{"formula": "InGaAlP₃", "sg": "#156", "xc": "GFN1-xTB (tight binding)", "G_H [GPa]": 32.57, "VRH Young's modulus [GPa]": 84.71, "stiffness matrix element C11 [GPa]": 117.3, "stiffness matrix element C12 [GPa]": 49.05, "stiffness matrix element C13 [GPa]": 42.35, "stiffness matrix element C33 [GPa]": 135.1}
{"formula": "CoNi", "sg": "#221", "xc": "r2SCAN+rVV10", "remark": "doubtful: the cell is unstable against strain in DFT", "G_H [GPa]": 51.87, "VRH Young's modulus [GPa]": 142.5, "stiffness matrix element C11 [GPa]": 198.6, "stiffness matrix element C12 [GPa]": 183.4, "stiffness matrix element C44 [GPa]": 138.5, "isotropic Poisson ratio (VRH)": 0.374, "measured": "CoNi (fcc, Fm-3m): shear modulus = 69.6 GPa, Young's modulus = 183.4 GPa (tensile test)"}
{"formula": "La₂FeAlO₆", "sg": "#123", "xc": "SevenNet-l3i5 (machine-learned potential)", "G_H [GPa]": 90.36, "VRH Young's modulus [GPa]": 209.3, "stiffness matrix element C11 [GPa]": 229.9, "stiffness matrix element C12 [GPa]": 12.98, "stiffness matrix element C13 [GPa]": 50.55, "stiffness matrix element C33 [GPa]": 234.2}
{"formula": "Sc₃BSn", "sg": "#221", "case": "with the lattice vectors of Sc₃BPb", "xc": "MACE-MPA-0 (machine-learned potential)", "G_H [GPa]": 55.89, "VRH Young's modulus [GPa]": 126.6, "stiffness matrix element C11 [GPa]": 141.6, "stiffness matrix element C12 [GPa]": 15.24, "stiffness matrix element C44 [GPa]": 51.51, "isotropic Poisson ratio (VRH)": 0.132}
{"formula": "PtNi₃Ge₄", "sg": "#6", "xc": "PET-OMat-S (machine-learned potential)", "G_H [GPa]": 47.68, "VRH Young's modulus [GPa]": 127.7}
{"formula": "calcite-type AlBO₃", "sg": "#167", "xc": "MACE-MPA-0 (machine-learned potential)", "G_H [GPa]": 128.2, "VRH Young's modulus [GPa]": 321.0, "stiffness matrix element C11 [GPa]": 470.2, "stiffness matrix element C12 [GPa]": 150.6, "stiffness matrix element C13 [GPa]": 92.91, "stiffness matrix element C33 [GPa]": 357.4}
{"formula": "rock-salt SrSe", "sg": "Fm-3m", "xc": "DFT (PBEsol)", "G_H [GPa]": 29.15, "VRH Young's modulus [GPa]": 72.01, "stiffness matrix element C11 [GPa]": 106.5, "stiffness matrix element C12 [GPa]": 14.66, "stiffness matrix element C44 [GPa]": 21.32}
{"formula": "InGaSb2", "sg": "P3m1", "xc": "PET-OMat-S (machine-learned potential)", "G_H [GPa]": 20.90, "VRH Young's modulus [GPa]": 53.17, "stiffness matrix element C11 [GPa]": 68.31, "stiffness matrix element C12 [GPa]": 27.70, "stiffness matrix element C13 [GPa]": 19.07, "stiffness matrix element C33 [GPa]": 81.36}